{"compound": "otherwise hydrogen-covered germanium (001)-(2×1) surface", "system": "reaction SiH2Cl2(g) → SiH2Cl* + Cl* (dissociative adsorption; SiH2Cl goes to the Ge atom and Cl to the Sn atom) at neighbouring atoms of two dimers in one row (bare Ge and bare Sn), 2.56 nm² cell", "method": "HSE06-D3(BJ)//r2SCAN+rVV10", "remark": "r2SCAN+rVV10 missed its lab check on barriers", "activation energy with respect to the adsorbed reactant [eV]": 0.53, "ETS − E(separated reactants) [eV]": -0.15, "activation energy for the back reaction [eV]": 1.72, "effective energy barrier (largest climb from any state to any later state on the path) [eV]": 0.53}